formula; space group; theory; longitudinal sound speed in the polycrystalline material [km/s]; transverse wave speed cT in a polycrystalline solid [km/s]; Debye temperature from elastic constants [K]
NaPb4B3N6; Im-3m; HISS; 4.361; 2.368; 316.8